{"formula": "Rh(111) (clean surface)", "case": "surface Rh atom (bonded to 9 Rh, and to S of the adsorbate; 0.1 Å above the adsorbate-free surface's top heavy atom; one of 2 alike) beside reacted EtSH (split into C2H5S (on Rh) and H (on Rh)), adsorbed at a surface density of 1.01 × 10¹⁴ per cm²", "xc": "RPBE ΔSCF on r2SCAN+rVV10 geometries", "remark": "its lab check passed, but had no case like this; other products may be lower", "Rh 3d5/2 BE (vs. EF, one-point calibration to experiment) [eV]": 307.03, "ΔBE(Rh 3d5/2) vs. the substrate peak [eV]": -0.19}